Task: estimate the RPBE result for Al (space group Fm-3m) ([111] tensile deformation with full transverse and shear relaxation).
Answer: true tensile stress (at 15% tensile strain) 8.37 GPa

Task: estimate the r²SCAN on HSE06 geometries result for a defect pair of a P-on-Si substitution and a C-on-O substitution in quartz (SiO2) (space group P3_221) (charge +1, spin 1, about C1 symmetry, nucleus: Si with 3 O at 1.60 to 1.61 Å and 1 C at 1.82 Å, 1.82 Å from the atom with the most spin) (remark: the isotropic part lacks core polarization).
Answer: isotropic ²⁹Si hyperfine coupling a 35.7 MHz and axial ²⁹Si hyperfine coupling b (A∥ = a + 2b) 1.56 MHz

Q: What does rev-vdW-DF2//r²SCAN+rVV10 give for the etch step (*Si)SiCl3 + HCl(g) → *SiH + SiCl4(g) (HCl breaking the last Si-Si back bond; once the site has reacted with 2 HCl) on H-terminated Si(100)-(2×1), one H per dimer atom (cell area 1.18 nm²) (remark: not checked against measurements; includes a rearrangement after desorption; other bonds change too)?
A: The desorption energy of the gaseous product is -1.18 eV.

Task: estimate the HSE06 hybrid DFT result for Ga2SrH2 (space group P-3m1) (structure optimized with r2SCAN) (remark: its Fermi surface is small, so slight doping could change this greatly).
Answer: mean Fermi velocity 5.11 ×10⁵ m/s

Task: estimate the rev-vdW-DF2 result for AlMe2(OiPr) adsorbed on Ir(111), with a quarter layer of O in fcc hollows (2×2) (coverage 0.98 per nm², reacted: split into AlC4H10O (on Ir and O) and CH3 (on O), 1 Al-C bond opened) (remark: not checked against measurements; counts from the monomer, though the vapour can be largely dimers; other products may be lower).
Answer: reactive adsorption energy from the gas (negative if exothermic) -3.12 eV

Q: What does HISS give for a defect pair of a H interstitial and a La-on-Hf substitution in monoclinic HfO2 (space group P2_1/c) (N↑ − N↓ equivalent to 1 μB at q = +1 and 0 μB at q = 0, higher-lying local minimum at q = 0) (remark: such values missed their lab check)?
A: The vertical emission energy if radiative (electron capture at charge +1) is 3.87 eV.

Task: estimate the LAK on r²SCAN geometries result for an O atom (bonded to 1 In and 2 Ga at 1.84 to 2.14 Å) in amorphous phase of InGaZnO4 (270 K/ps quench) (melt-quench model no. 7, without defects) (remark: such values missed their lab check; a learned potential made the glass).
Answer: quadrupole coupling C_Q of ¹⁷O 5.31 MHz

Task: estimate the r²SCAN with HSE06 band edges result for W on Ga's site in CuAu-ordered GaAlAs2 (space group P-4m2) (an ordered alloy) (remark: spin-orbit coupling matters here, and is left out; less sure for a partly filled d or f shell).
Answer: transition level above valence band (+1/0) 1.14 eV, transition level below conduction band (+1/0) 0.71 eV, transition level above valence band (0/-1) 1.73 eV and transition level below conduction band (0/-1) 0.12 eV

Q: What does r²SCAN+rVV10 give for NH3 on alpha-Al2O3(0001) bearing 5.1 singly coordinated OH and 5.1 bridging OH per nm² (molecular adsorption, coverage 0.73 nm⁻²) (remark: at best metastable, as a reacted form is lower in r2SCAN+rVV10; a bond of the surface opens)?
A: The shortest bond from adsorbate N to surface Al is 2.07 Å, the shortest hydrogen bond (N-H···O, from the adsorbate's H to the acceptor) is 2.22 Å and the largest change in N-H bond length on adsorption is 0.017 Å.

Task: estimate the scalar-relativistic r²SCAN result for an isolated pair of neutral H and Sb atoms (lowest electronic state found).
Answer: energy of the next electron configuration found above the lowest (0.25 Å apart) 0.64 eV, energy of the next electron configuration found above the lowest (0.3 Å apart) 0.83 eV, energy of the next electron configuration found above the lowest (0.35 Å apart) 0.90 eV, energy of the next electron configuration found above the lowest (0.4 Å apart) 0.90 eV, energy of the next electron configuration found above the lowest (0.45 Å apart) 0.89 eV and energy of the next electron configuration found above the lowest (0.5 Å apart) 0.91 eV

Q: What does HSE06 hybrid DFT give for a substitutional Ag atom in Ge-I (remark: an unsure finite-size correction; this method missed its lab check on levels)?
A: The zero phonon line (electron capture at charge 0) is 0.43 eV.

Q: What does PBE0-D3(BJ)//ωB97X-D3(BJ) give for the gas-phase dissociative ionization e⁻ + Ir(C5Me5) → Ir⁺ + C5Me5 + 2 e⁻ (remark: not checked against measurements; a ground state's spin is unsure)?
A: The thermochemical threshold energy at 0 K is 11.86 eV.